First-principles data

According to HSE06, monoclinic C$_{10}$H$_{7}$N$_{5}$O$_{2}$ (space group Cc) has a theoretical least direct gap of 2.40 eV and a theoretical band gap with spin-orbit coupling of 2.38 eV.
According to HSE06, KIn2WF8 (space group C2/m) has a theoretical least direct gap of 1.09 eV.
According to HSE06, Mn3Cr2Nb(PO4)6 (space group P1) has a theoretical least direct gap of 1.51 eV.
At the HSE06 level, orthorhombic Ga$_{2}$Y$_{4}$O$_{9}$ (space group Pbcn) shows a theoretical least direct gap of 5.21 eV and a theoretical band gap with spin-orbit coupling of 5.20 eV.